Simulation summary

* Ru(10-11) with adsorbed O2: rev-vdW-DF2 (remark: some starts fell apart, so it may be short-lived) minimum bond length from adsorbed-species oxygen to surface ruthenium 1.92 Å, d_O–O of the adsorbed species 1.42 Å